HSEsol gives Cs2NaTlF6 (space group Fm-3m) a magnetic moment per atom of 0.0 Bohr magnetons per atom. DFT (r2SCAN) gives GdBi2O4Cl (space group P4/mmm) a magnetic moment per atom of 0.0 Bohr magnetons per atom. hybrid DFT (HSE06) gives triclinic Cs4Na2Tl2Pb7 (space group P1, No. 1) a calculated band gap of 0.7 eV. DFT (r2SCAN) gives rhombohedral La2GdAs2 (space group R-3m, No. 166) a largest local moment of 7.07 μ_B, a magnetization of 0.03 T, a magnitude of the spin polarization at the Fermi level of 52 % and an energy by which FM order is favored over the best competing order of -49 meV per magnetic atom. r²SCAN+U gives rhombohedral KVO3 (space group R-3, No. 148) a magnetic moment per atom of 0.0 Bohr magnetons per atom. DFT (r2SCAN) predicts that orthorhombic GdYB8 (space group Cmmm, No. 65) has a largest local moment of 6.99 μ_B, a magnetization of 0.00 T, a magnitude of the spin polarization at the Fermi level of 0.0 % and an energy by which FM order is favored over the best competing order of -16 meV per magnetic atom. DFT (r2SCAN) gives monoclinic Sr2HgS3 (space group C2, No. 5) a magnetic moment per atom of 0.0 Bohr magnetons per atom. r²SCAN+rVV10 predicts that Cs3Li2Au3Se4 (space group P2/m) has a calculated band gap of 1.7 eV.